DFT results

According to HISS, AlCuPtTi in P4$_2$/mmc has a density of states within about 0.2 eV of the Fermi level of 0.299 states/eV per atom, a spin polarisation near the Fermi level of -5.75 % and a largest spin moment on one atom of 0.907 μB.
According to PBEsol+SOC, LaO$_4$W in Cmmm (in the ScWO$_4$ lattice) has a density of states within about 0.2 eV of the Fermi level of 0.291 states/eV per atom.
At the GFN1-xTB (tight binding) level, ordered Ge$_{0.5}$Si$_{0.5}$ in Iba2 shows a density of states within about 0.2 eV of the Fermi level of 0.073 states/eV per atom.
At the HSE06 level, RuTa$_3$ in Fm$\bar{3}$m shows a density of states within about 0.2 eV of the Fermi level of 0.520 states/eV per atom and a mean Fermi velocity of 5.377 10⁵ m/s.
At the SG4 level, AlSc$_2$Zn in P4/mmm (+2% isotropic strain within the (110) plane) shows a density of states within about 0.2 eV of the Fermi level of 0.649 states/eV per atom, a mean Fermi velocity of 3.500 10⁵ m/s, an energy relative to the unstrained cell of 8.184 meV/atom and a mean in-plane stress, positive in tension of 3.517 GPa.
According to MS2, NiRu$_2$ in P$\bar{3}$m1 (+2.4% isotropic strain within the (0001) plane) has a density of states within about 0.2 eV of the Fermi level of 1.429 states/eV per atom, a mean Fermi velocity of 3.535 10⁵ m/s, an energy relative to the unstrained cell of 27.64 meV/atom and a mean in-plane stress, positive in tension of 13.96 GPa.
At the HSE06 level, GaRu$_8$ in I4/mmm shows a density of states within about 0.2 eV of the Fermi level of 0.540 states/eV per atom.
According to mBEEF, Ca3Hg2Ga in P4/mmm has a density of states within about 0.2 eV of the Fermi level of 0.467 states/eV per atom.